Calculations on the recoil ejection of Br from the surface of reconstructed m-HfO2(001) (initially bare) with 2.8 per nm² of O→2 Br substitutions (kick along the outward normal to the Br atom, which has 1 Br-Hf bond to the surface and is outermost, 1.06 nm² cell at 0 K) with r2SCAN molecular dynamics (remark: not checked against measurements) yield an estimated outward kinetic energy of the ejected Br atom after a recoil of 5.896 eV of 0.34 eV and an estimated outward kinetic energy of the ejected Br atom after a recoil of 7.334 eV of 1.83 eV.

Calculations on Hf on Al's site next to Zr on Al's site in alpha-Al2O3 (R-3c) (charge +1, spin 1/2, about C3 symmetry, nucleus: O with 3 Al at 1.85 to 2.01 Å and 1 Hf at 2.00 Å, 4.04 Å from the atom with the most spin, mean of 3 alike) with DD-PBE0 on HSE06 geometries yield a ¹⁷O A_iso of -1.07 MHz, a ¹⁷O anisotropic HFCC A_aniso (A∥ = A_iso + 2A_aniso) of -1.53 MHz and a ∫(ρ↑ − ρ↓) dV over the atom's Voronoi cell of 0.013 electrons.

Calculations on Cd on Zr's site in HfZrO4 (P21) (an ordered alloy) with G₀W₀@r2SCAN + r2SCAN relaxation energies (remark: may be too deep; a charge may not be stable; the host's gap may be too narrow; the carriers probably lie mostly on the host's atoms; not converged with the cell's size; not checked against measurements) yield a (−/0) defect level above the top of the valence band of 1.41 eV and a (2−/−) defect level above the top of the valence band of 0.74 eV.

With HSE06, we obtain for the bismuth–vacancy pair in Si (charge 0, spin 1/2, about Cs symmetry, nucleus: Si with 3 Si at 2.34 to 2.35 Å and 1 Bi at 2.71 Å, 4.57 Å from the atom with the most spin) (remark: the ground state is unsure; may be spin-contaminated) a ∫(ρ↑ − ρ↓) dV over the atom's Voronoi cell of -0.076 electrons, an atomic s spin population ρ_s (PAW sphere) of -0.005 electrons and a p-projected spin magnetization within the atom's PAW sphere of -0.030 electrons.

Calculations on the band of the O-H stretch of weakly hydrogen-bonded OH bonded to Si (2 modes per cell) at the reacting site after the step Ta-O-H* + HfCl4 → Ta-O-HfCl3* + HCl (earlier: TaCl5 binds at O-H and loses Cl as HCl, then H2O replaces the grafted group's Cl with OH, releasing HCl (four times)) on α-cristobalite SiO2(101) slab bearing 4.9 single silanols (≡Si-OH) per square nanometer of surface (1.6 nm² cell) with r2SCAN+rVV10 (remark: the product may have lower forms) yield an average length of the stretching bonds of 0.967 Å, a longitudinal Cartesian force constant between the bonded atoms of 47.4 eV/Å² and a length of the H···Cl or H···O hydrogen bond of 2.43 Å.

With harmonic transition-state theory on RPBE//rev-vdW-DF2, we obtain for the reaction Ru(EtCp)* + H* → Ru* + EtCpH* on Al/Ru-terminated RuAl(110) (EtCpH: 1-ethylcyclopentadiene) (remark: DFT didn't follow the whole path) a log₁₀(k_1/s⁻¹), forward step, per site with θ = 1 for each adsorbed reactant, T = 200 °C of -15.1, a log₁₀(k_1/s⁻¹), forward step, per site with θ = 1 for each adsorbed reactant, T = 300 °C of -10.4, a log₁₀(k_1/s⁻¹), forward step, per site with θ = 1 for each adsorbed reactant, T = 400 °C of -7.0 and a common logarithm of the rate constant of the back reaction in s⁻¹ per site, at 300 °C and unit coverages of 6.2.

With ωB97M-V//ωB97X-D3(BJ), we obtain for the product complex of the gas-phase ligand exchange Mo((CH3)3CN)2(N(CH3)2)2 + AlH3 → MoH((CH3)3CN)2(N(CH3)2) + AlH2(N(CH3)2) (singlet) (remark: not checked against measurements) an enthalpy at 298 K with respect to the infinitely separated reactants of -221.5 kJ/mol.

Calculations on the dissociation of adsorbed CH3C(O)CHC(CH2)O into adsorbed CH3C(O)CHCCH2 and adsorbed O on the Si-terminated (011) surface of IrSi (b < a < c setting) precovered with 15.3 Si per nm² (1.57 nm² cell) with r2SCAN+rVV10//rev-vdW-DF2 (remark: the same calculation in rev-vdW-DF2 missed its lab check on clean surfaces' barriers; the barrier may be too high, as the path starts above the reactants' lowest state; the surface itself rearranges; the layer is metastable) yield a change in transition-state energy from the clean surface, with both energies relative to the gas of -0.20 eV.

Calculations on a surface Ga atom (bonded to 3 O, and to N of the adsorbate; 1.0 Å below the adsorbate-free surface's top heavy atom) beside the adsorbed product of the step O-H* + Ta(NtBu)(NEt2)3 → O-Ta(NtBu)(NEt2)2* + HNEt2 on a-InGaZnO4 (6.9 OH/nm²) (coverage 0.86 per nm²) with r2SCAN ΔSCF on r2SCAN+rVV10 geometries (remark: its lab check passed, but had no case like this; one small patch, and a learned potential made the glass; the surface is metastable, as it has a lower form; the product may have lower forms) yield a Ga 2p3/2 relative binding energy (substrate line set to zero) of 0.23 eV, an initial-state contribution to the Ga 2p3/2 core-level shift relative to the substrate peak of 0.11 eV and a final-state relaxation term in BE(Ga 2p3/2) − BE(substrate Ga 2p3/2) of 0.12 eV.

Calculations on interstitial H near the interface of orthorhombic HfO2(100) on amorphous Al2O3 (6.3 Å into the orthorhombic HfO2 from interface 2, bonded to 1 O at charge +1, bonded to 2 Hf at charge -1) with HISS (remark: one site in one model; the H stays a proton, with its electrons on the stack's own atoms; its depth differs with its charge; the same calculation in HSE06 missed its lab check) yield an effective U for charge state 0 of -3.61 eV.

With r2SCAN on r2SCAN+rVV10 geometries, we obtain for a Si atom (in C4H12NSi; bonded to N and 2 C, and to 3 Ta of the surface) of reacted SiMe2(NMe2)2 (split into C4H12NSi (on Ta), C2H5N (on Ta) and H (on Ta)) on clean Ta(110) (coverage 0.81 per nm²) (remark: other products may be lower) a Si Bader charge (ground state) of 1.56 e, a QTAIM charge of Si in the presence of the core hole, including the hole's charge of 0.89 e and a change in adsorbate Bader electron population from the ground state to the core-hole state (overestimates electron transfer) of 0.89.

Calculations on Rh on Mg's site in MgO (Fm-3m) (net spin 1 μB at charge 0 and 2 μB at charge -1) with HSE06 (remark: the carrier changes its orbital on the way; such barriers missed their lab check, and real ones can be far lower) yield a classical electron capture barrier at charge 0 from the configuration coordinate diagram of 0.03 eV, a Marcus activation energy for electron capture by the defect in charge state 0 of 0.04 eV and an E_b (Marcus), hole capture, q = -1 of 1.29 eV.